Simulation summary

| Crystal | Space group | System | Functional | Result | expt. |
|---|---|---|---|---|---|
| ScBiSb$_2$Se$_2$Te$_4$ | Pm, #6 | - | r²SCAN+D3(BJ) | ρ 6.267 g cm⁻³; mean nearest-neighbor separation 2.856 Å; a-axis lattice constant 7.325 Å; b lattice parameter 4.152 Å; unit-cell edge length c 10.46 Å; lattice angle β of the conventional cell 103.9 degrees | - |
| Ti$_2$TaPd$_3$Ge$_3$ | Amm2, #38 | - | r²SCAN | ρ 9.626 g cm⁻³; mean nearest-neighbor separation 2.550 Å; a-axis lattice constant 3.762 Å; b lattice parameter 11.33 Å; unit-cell edge length c 6.586 Å; average of the 11 shortest interatomic distances from the Ta site 2.868 Å | - |
| Hg$_2$SnGeAs$_4$ | I-4, #82 | - | r²SCAN | ρ 6.874 g cm⁻³; mean nearest-neighbor separation 2.528 Å; a-axis lattice constant 6.059 Å; unit-cell edge length c 11.74 Å; mean As–neighbor distance (4 nearest neighbors) 2.599 Å | - |
| BaSrPt$_2$Ga$_2$Sn$_4$ | Amm2, #38 | - | r²SCAN | ρ 8.261 g cm⁻³; mean nearest-neighbor separation 2.754 Å; a-axis lattice constant 6.732 Å; b lattice parameter 6.704 Å; unit-cell edge length c 10.95 Å; mean Ba–neighbor distance (17 nearest neighbors) 3.630 Å | - |
| YBiO$_4$ | C2/c, #15 | - | r²SCAN | ρ 7.593 g cm⁻³; mean nearest-neighbor separation 2.090 Å; a-axis lattice constant 7.218 Å; b lattice parameter 11.11 Å; unit-cell edge length c 5.238 Å; lattice angle β of the conventional cell 131.1 degrees | - |
| CaCd$_2$GeSi | I4mm, #107 | - | r²SCAN | ρ 5.468 g cm⁻³; mean nearest-neighbor separation 2.716 Å; a-axis lattice constant 4.414 Å; unit-cell edge length c 11.40 Å; average of the 4 shortest interatomic distances from the Cd site 2.754 Å | - |
| YCo$_2$B$_2$ | I4/mmm, #139 | - | r²SCAN | ρ 6.455 g cm⁻³; mean nearest-neighbor separation 2.163 Å; a-axis lattice constant 3.531 Å; unit-cell edge length c 9.424 Å; average of the 16 shortest interatomic distances from the Y site 2.918 Å | a = 3.56 Å (298 K) |
| Ta$_2$Au | I4/mcm, #140 | - | r²SCAN | ρ 17.06 g cm⁻³; mean nearest-neighbor separation 2.684 Å; a-axis lattice constant 6.511 Å; unit-cell edge length c 5.133 Å; average of the 15 shortest interatomic distances from the Ta site 3.145 Å | - |
| Sc$_6$Se$_3$TeO$_2$ | C2/m, #12 | - | r²SCAN | ρ 5.107 g cm⁻³; mean nearest-neighbor separation 2.451 Å; a-axis lattice constant 6.401 Å; b lattice parameter 11.06 Å; unit-cell edge length c 6.490 Å; lattice angle β of the conventional cell 109.4 degrees | - |
| Ag$_2$CdGeTe$_3$Se | Cm, #8 | - | r²SCAN | ρ 5.832 g cm⁻³; mean nearest-neighbor separation 2.585 Å; a-axis lattice constant 8.779 Å; b lattice parameter 8.893 Å; unit-cell edge length c 7.628 Å; lattice angle β of the conventional cell 124.4 degrees | - |
| BaSr2MgSi2O8 | P-3m1 | - | HSE06 | ρ 4.709 g cm⁻³; mean nearest-neighbor separation 1.849 Å; a-axis lattice constant 5.502 Å; unit-cell edge length c 7.009 Å; average of the 4 shortest interatomic distances from the Sr site 2.659 Å | - |
| InSb | I4$_1$/amd, #141 | - | r²SCAN | ρ 7.209 g cm⁻³; mean nearest-neighbor separation 3.293 Å; a-axis lattice constant 5.159 Å; unit-cell edge length c 8.191 Å; average of the 12 shortest interatomic distances from the Sb site 3.411 Å | InSb (cubic, F-43m): density = 5.78 g/cm³ |
| spinel CdIn2O4 | Fd-3m | +2% biaxial strain in the (110) plane | r²SCAN | ρ 6.784 g cm⁻³; mean nearest-neighbor separation 2.198 Å; smallest first-neighbour distance of oxygen 2.189 Å; maximum distance from O to its first-shell neighbors 2.231 Å; out-of-plane strain ε$_⊥$ for the (110) orientation -1.883 % | unstrained CdIn2O4 (spinel, Fd-3m): density = 6.92 g/cm³ (powder) |
| NiPt$_5$Cu$_4$Ga$_2$ | C2/m, #12 | - | r²SCAN | ρ 14.74 g cm⁻³; mean nearest-neighbor separation 2.597 Å; a-axis lattice constant 7.881 Å; b lattice parameter 7.002 Å; unit-cell edge length c 6.151 Å; lattice angle β of the conventional cell 108.6 degrees | - |
| Ba2AsP7 | P1 | - | PBEsol | ρ 3.708 g cm⁻³; mean nearest-neighbor separation 2.378 Å; a-axis lattice constant 4.909 Å; b lattice parameter 6.426 Å; unit-cell edge length c 8.085 Å; average of the 6 shortest interatomic distances from the Ba site 3.215 Å | - |
| In$_3$Ga$_3$AlP$_7$ | R3m, #160 | - | r²SCAN | ρ 4.184 g cm⁻³; mean nearest-neighbor separation 2.408 Å; a-axis lattice constant 3.993 Å; unit-cell edge length c 68.76 Å; average of the 4 shortest interatomic distances from the P site 2.450 Å | - |